First-principles data

tetragonal Sr2Ca2SbAsO in I4mm, tetragonal by r2SCAN+rVV10 and r2SCAN -> stiffness coefficient c11 113 GPa, stiffness coefficient c12 32.5 GPa, stiffness coefficient c13 25.6 GPa, stiffness coefficient c33 93.5 GPa, stiffness coefficient c44 33.4 GPa, stiffness coefficient c66 52.4 GPa